DFT results

r2SCAN meta-GGA predicts that SrCsSbBr6(11-20) (P312) (11.4 Å thick film) (remark: doubtful: the cells may differ in a second way, such as a distortion that only some of them made, so their differences needn't come from the stated change) has a theoretical band gap E_g of 2.77 eV.
optB86b-vdW gives the (100) surface of CoPt3Ni2 (C2/m) (12.9 Å film) a work function φ of 5.45 eV.
r2SCAN meta-GGA gives Fe3InSnPb (Amm2) a Poisson's ratio (Voigt–Reuss–Hill average) of 0.245, an aggregate compressional wave velocity V_P of 3.912 km/s, a speed of sound (shear waves, polycrystal) of 2.273 km/s and a Debye temperature from elastic constants of 281.0 K.
r2SCAN+SOC gives CaAu2In2 (P-1) a DOS within ~0.4 eV of E_F of 0.291 states/eV per atom.
LDA (VWN) predicts that Pt substituting for Mn in MnAl (Pm-3m) (12.5% Pt) has a DOS within ~0.4 eV of E_F of 1.092 states/eV per atom, a spin polarization around the Fermi energy of -53.58 %, a net μ_spin per cell of 13.05 μB and a largest local magnetic moment (spin contribution) of 2.298 μB.
DFT-LDA gives Rb2KTa3O9 (P3m1) a m_e* of 0.37 m₀.
HSEsol predicts that SnCo2Zr2(100) (P4/mbm) (10.6 Å thick film) has a DOS within ~0.2 eV of E_F of 0.476 states/eV per atom.
HSE06 hybrid DFT predicts that a Ti-for-Hf substitution (TiHf) in Ni2HfSi2 (P4/nmm) (1 of 8 replaced) has a substitutional energy of 0.82 eV.
DFT (PBEsol) predicts that InRh2Nb2Sb(110) (I-42d) (6.5 Å thick film) has a specific surface energy of 2.09 J/m^2.
SCAN+rVV10 gives a Cl-for-C substitution (Cl(C)) in CV2 (P-3m1) (1 of 9 replaced) (remark: doubtful: it includes the strain energy of another functional's geometry) a substitutional energy of 3.03 eV.
r2SCAN+rVV10 predicts that an Ag-for-Fe substitution (AgFe) in CsCl-type iron monosilicide (Ag doping level: 12.5%) has a spin polarization around the Fermi energy of 63.21 %, a net μ_spin per cell of 3.298 μB and a largest local magnetic moment (spin contribution) of 0.805 μB.
SCAN+rVV10 predicts that the (110) surface of MoIr (P4/mmm) (7.7 Å film) has a DOS within ~0.2 eV of E_F of 0.904 states/eV per atom.